compound	symmetry	system	functional	remark	result
diffusion of the interstitial Cl along the Σ7 (21-30) twin boundary in WC-type TaN	-	-	PBEsol	not checked against measurements	barrier height for diffusive migration along [0001] 2.72 eV
single Si vacancy at the Si-terminated C11b-WSi₂(112) surface	-	top atoms shifted to the lowest form found in the cut's own cell	PBEsol	the same calculation in r2SCAN missed its lab check on pure metals' adatoms; may depend on the cell's size; this form of the face wouldn't be stable in equilibrium	Em∥, migration barrier in the [111̄] direction 1.01 eV; energy barrier to migration at right angles to [111̄] 0.25 eV
AlSc	#221	rhenium diffusion by exchange with a vacancy, on Al's site, paired with a vacancy of Al	PBEsol on r²SCAN geometries	not checked against measurements; activation energies built on it missed their lab check	activation energy for migration in three dimensions 2.89 eV; maximum saddle-point energy of the dopant-moving jumps, with the lowest dopant–vacancy pair as zero 2.89 eV
Ni₃Si (trinickel silicide)	#221	lithium interstitial migration	PBEsol on r²SCAN geometries	not checked against measurements	in-plane migration barrier, (001) plane 0.34 eV; activation energy for migration in three dimensions 0.62 eV; solution energy at the highest saddle point, relative to bulk Li 3.96 eV
NbN	P-6m2	Ag migration by the interstitial mechanism	HSE06 on r²SCAN geometries	not checked against measurements; a lower, disordered structure isn't counted; a hybrid on so coarse a k-mesh is unreliable in a metal	in-plane migration barrier, (001) plane 1.66 eV
TiSi (titanium monosilicide)	#62	aluminum diffusion by exchange with a vacancy, on Si's site, paired with a vacancy of Si, axes b < c < a	optB86b-vdW on r²SCAN geometries	not checked against measurements; activation energies built on it missed their lab check	energy barrier for migration parallel to [100] 2.82 eV; upper bound on the migration barrier for three-dimensional diffusion 2.93 eV; maximum saddle-point energy of the dopant-moving jumps, with the lowest dopant–vacancy pair as zero 2.82 eV
Cu (copper)	#225	rhodium diffusion by exchange with a vacancy, on Cu's site, paired with a vacancy of Cu	optB86b-vdW on r²SCAN geometries	not checked against measurements	activation energy for migration in three dimensions 1.17 eV; maximum saddle-point energy of the dopant-moving jumps, with the lowest dopant–vacancy pair as zero 1.17 eV; binding energy of the solute–vacancy pair (positive values mean binding) -0.01 eV
diffusion of the O self-interstitial along the (-101) twin boundary in monoclinic HfO2	-	charge -2	r2SCAN	this method missed its lab check; no finite-size charge correction; may depend on the cell's width	barrier height for diffusive migration along [010] 1.72 eV; minimum migration barrier over directions, relative to the bulk value 0.90 eV
rutile germanium dioxide	-	vacancy-mediated zirconium diffusion on the germanium sublattice, path: the lowest for long-range travel along one line, charge -4	r2SCAN	not checked against measurements	migration energy ΔEm 3.24 eV
zinc-blende indium phosphide	#216	argon interstitial migration, path: the lowest for long-range travel, charge 0	r2SCAN	-	migration energy ΔEm 1.01 eV
HfB₂ (hafnium diboride)	#191	iridium interstitial migration	r2SCAN	not checked against measurements	in-plane migration barrier, (001) plane 4.17 eV; upper bound on the migration barrier for three-dimensional diffusion 4.65 eV; relative energy of the true interstitial configuration, referenced to the most stable configuration with the atom on a host site 3.82 eV; direct interstitial hopping barrier (no intermediate substitutional configuration) 0.35 eV
TiB₂ (titanium diboride)	#191	cadmium interstitial migration	optB86b-vdW on r²SCAN geometries	not checked against measurements	in-plane migration barrier, (001) plane 2.54 eV; activation energy for migration in three dimensions 3.00 eV; relative energy of the true interstitial configuration, referenced to the most stable configuration with the atom on a host site 2.28 eV; direct interstitial hopping barrier (no intermediate substitutional configuration) 0.26 eV
Al₃Sc (scandium trialuminide)	#221	antimony diffusion by exchange with a vacancy, on Al's site, paired with a vacancy of Al	RPBE on r²SCAN geometries	not checked against measurements; activation energies built on it missed their lab check	activation energy for migration in three dimensions 1.06 eV; maximum saddle-point energy of the dopant-moving jumps, with the lowest dopant–vacancy pair as zero 0.87 eV
RuSi (ruthenium monosilicide)	#221	chromium interstitial migration	PBEsol on r²SCAN geometries	not checked against measurements; too small to resolve in some methods	activation energy for migration in three dimensions 0.01 eV; direct interstitial hopping barrier (no intermediate substitutional configuration) 0.01 eV
VN	P-6m2	Ga migration by the vacancy mechanism, on N's site, paired with a vacancy of N	PBEsol on r²SCAN geometries	not checked against measurements; a structure wasn't relaxed in its final electronic state; an upper bound; activation energies built on it missed their lab check	in-plane migration barrier, (001) plane 3.16 eV; upper bound on the migration barrier for three-dimensional diffusion 4.50 eV; maximum saddle-point energy of the dopant-moving jumps, with the lowest dopant–vacancy pair as zero 1.08 eV
TaB₂ (tantalum diboride)	#191	rhodium diffusion by exchange with a vacancy, on Ta's site, paired with a vacancy of Ta	r2SCAN	not checked against measurements; the ideal crystal is unstable in this method; activation energies built on it missed their lab check	in-plane migration barrier, (001) plane 4.67 eV; upper bound on the migration barrier for three-dimensional diffusion 7.72 eV; maximum saddle-point energy of the dopant-moving jumps, with the lowest dopant–vacancy pair as zero 1.40 eV
V₂N (divanadium nitride)	#162	palladium diffusion by exchange with a vacancy, on V's site, paired with a vacancy of V	optB86b-vdW on r²SCAN geometries	not checked against measurements; activation energies built on it missed their lab check	activation energy for migration in three dimensions 2.68 eV; maximum saddle-point energy of the dopant-moving jumps, with the lowest dopant–vacancy pair as zero 0.90 eV
RhSi (rhodium silicide)	#62	silver diffusion by exchange with a vacancy, on Rh's site, paired with a vacancy of Rh, axes b < a < c	optB86b-vdW on r²SCAN geometries	not checked against measurements; an upper bound; activation energies built on it missed their lab check	energy barrier for migration parallel to [010] 3.01 eV; upper limit of the migration energy within the (001) plane 3.14 eV; upper bound on the migration barrier for three-dimensional diffusion 3.33 eV; maximum saddle-point energy of the dopant-moving jumps, with the lowest dopant–vacancy pair as zero 2.25 eV
ZrB₂ (zirconium diboride)	#191	tin diffusion by exchange with a vacancy, on Zr's site, paired with a vacancy of Zr	RPBE on r²SCAN geometries	not checked against measurements; activation energies built on it missed their lab check	in-plane migration barrier, (001) plane 4.98 eV; upper bound on the migration barrier for three-dimensional diffusion 8.21 eV; maximum saddle-point energy of the dopant-moving jumps, with the lowest dopant–vacancy pair as zero 0.75 eV
Hf	P63/mmc	K migration by the vacancy mechanism, on Hf's site, paired with a vacancy of Hf	RPBE on r²SCAN geometries	not checked against measurements	activation energy for migration in three dimensions 1.24 eV; maximum saddle-point energy of the dopant-moving jumps, with the lowest dopant–vacancy pair as zero 1.24 eV; binding energy of the solute–vacancy pair (positive values mean binding) 0.64 eV
Ti₂CN	#141	zinc interstitial migration, an ordered alloy	RPBE on r²SCAN geometries	not checked against measurements	energy barrier for migration parallel to [100] 1.35 eV; activation energy for migration in three dimensions 1.60 eV; solution energy at the highest saddle point, relative to bulk Zn 9.16 eV
diffusion of the Al self-interstitial along the coincidence interface of RuAl(110) with O-terminated α-quartz SiO2(0001)	-	matched at 10:6 surface cells, rotated by 0°, SiO2 strained by 1.1% and -1%	PBEsol	the same calculation in r2SCAN missed its lab check; an idealized interface; not relaxed in its magnetic state; the interface was relaxed in a higher electronic state	barrier height for diffusive migration along [001] 1.89 eV; barrier height for diffusive migration along [11̄0] 1.72 eV
ZrSiO₄ (zirconium silicate)	#141	indium interstitial migration, path: the lowest for long-range travel along one line, charge +1	HSE06	not checked against measurements	migration energy ΔEm 0.20 eV; volume of migration, defined as +∂Em/∂p 0.4 Å3; biaxial strain sensitivity of the activation energy for migration, (001) plane, tension positive -5 meV/%; strain derivative of the migration barrier for uniaxial stress along [100] (tensile strain positive) -2 meV/%
Ta₅N₆	#193	tungsten interstitial migration	PBEsol on r²SCAN geometries	not checked against measurements; a lower path may be missing; may be a little too low, as the path may rely on the cell's periodic images	in-plane migration barrier, (001) plane 4.24 eV; upper bound on the migration barrier for three-dimensional diffusion 6.26 eV; solution energy at the highest saddle point, relative to bulk W 7.47 eV